First-principles data

## scheelite-type europium orthovanadate, (001) face, 5.7 Å slab
PET-OMat-S (machine-learned potential) results
surface energy: 0.4 J/m2

## Ag$_8$In [I4/mmm], (001) face, 8.3 Å slab
r2SCAN+SOC results
remark: doubtful: it includes the strain energy of another functional's geometry
surface energy: 1.0 J/m2

## BeZn$_2$SeTe$_2$ [P3m1], (11$\bar{2}$0) face, 10.2 Å slab
BEEF-vdW results
remark: doubtful: it includes the strain energy of another functional's geometry
surface energy: 0.3 J/m2

## Ti$_4$Nb$_3$ [I4/mmm], (110) face, 11.5 Å slab
HISS results
remark: doubtful: it includes the strain energy of another functional's geometry
surface energy: 2.1 J/m2

## Ni$_4$Zn [I4/m], (110) face, 11.7 Å slab
HSE06 results
remark: doubtful: it includes the strain energy of another functional's geometry
surface energy: 1.7 J/m2

## Mo$_3$N$_2$ [R$\bar{3}$m], (10$\bar{1}$1) face, 4.9 Å slab
HSE06 results
remark: doubtful: it includes the strain energy of another functional's geometry
surface energy: 2.6 J/m2

## Y$_3$RhGa$_3$Si$_2$ [P$\bar{6}$2m], (10$\bar{1}$0) face, 5.9 Å slab
PET-OMat-S (machine-learned potential) results
surface energy: 1.1 J/m2

## Fe$_5$PtPdNi$_3$ [Amm2], (010) face, 3.6 Å slab
BLYP results
remark: doubtful: it includes the strain energy of another functional's geometry
surface energy: 1.6 J/m2

## CuAl5 [P4/mmm], (101) surface, 10.9 Å film
PBEsol results
surface energy: 1.2 J/m2

## Hf$_2$ZnC [Cmcm], (001) face, 4.5 Å slab
r2SCAN results
surface energy: 1.8 J/m2

## BaCaCdPAs [Cmc2$_1$], (110) face, 12.7 Å slab
PET-MAD-S 1.6+D3(BJ) (machine-learned potential) results
surface energy: 1.1 J/m2

## MnSbTe [P2$_1$/c], (001) face, 11.8 Å slab
BEEF-vdW results
remark: doubtful: it includes the strain energy of another functional's geometry
surface energy: 0.5 J/m2